Simulation summary

Formula; Theory; Remark; E_m(Mo_Rh–V_Rh) [eV]
Mo diffusion in the fcc Rh matrix, away from grain boundaries; PBEsol; the same calculation in r2SCAN missed its lab check; 2.26